Computed values

SnP (I4mm) by r2SCAN meta-GGA -> Drude plasma frequency in the a direction 8.8 eV, Drude plasma energy ħω_p in the c direction 2.9 eV
Ru2Al3 (I4/mmm, tetragonal) by r2SCAN meta-GGA -> unscreened plasma frequency 4.4 eV, rms Fermi velocity 0.66 ×10⁶ m/s, total DOS at the Fermi level (both spins) 0.23 per eV per atom, dimensionless electron–phonon coupling (EPC) strength λ 0.17, electron-phonon coupling parameter for transport 0.16, phonon energy at 50% of the integrated transport EPC strength λ_tr 22 meV